Computed values

Task: estimate the DFT-HSE06 result for the (11-20) surface of SrAs (P-62m) (ending in 2 Sr over Sr and 6 As, from the bulk band edges).
Answer: ionization potential 2.26 eV

Task: estimate the DFT-HSE06 result for the (112) surface of CaZr(AsO4)2 (I-4m2) (ending in 2 O over O, from the bulk band edges).
Answer: ionization potential 8.36 eV

Task: estimate the r2SCAN+U result for the K<sub>2</sub>FeP<sub>2</sub>O<sub>7</sub> (100) surface (P-42<sub>1</sub>m) (terminated by O over K, from the bulk band edges).
Answer: ionization potential 5.54 eV

Q: What does DFT-HSE06 give for the YCuOSe (001) surface (P4/nmm) (terminated by a half-occupied layer of Cu over Se, from the bulk band edges)?
A: The ionization potential is 5.67 eV.

Task: estimate the DFT-r2SCAN result for the AgCuAl<sub>2</sub>S<sub>4</sub> (103) surface (I-42m) (terminated by a half-occupied layer of Ag over S, from the bulk band edges).
Answer: ionization potential 5.40 eV

Task: estimate the DFT-HSE06 result for the (0001) surface of Bi4SnTe7 (P-3m1) (ending in Te over Bi, Te and Bi, from the bulk band edges).
Answer: ionization potential 5.20 eV

Task: estimate the DFT-HSE06 result for the Rb<sub>3</sub>YF<sub>6</sub> (110) surface (Fm-3m) (terminated by 2 F over Rb<sub>3</sub>YF<sub>2</sub>, from the bulk band edges).
Answer: ionization potential 8.86 eV

Task: estimate the DFT-HSE06 result for the (10-1) surface of BaAg2GeSeS3 (P1) (ending in half a plane of Ba over S, from the bulk band edges).
Answer: ionization potential 3.37 eV